## monoclinic Ca3Cd2Se4Te in No. 8
DFT-r2SCAN results
remark: doubtful: the cell and its end members may not have kept one structure
energy of mixing from Ca5Se4Te and Cd5Se4Te in the I4/m structure: 12.97 meV/atom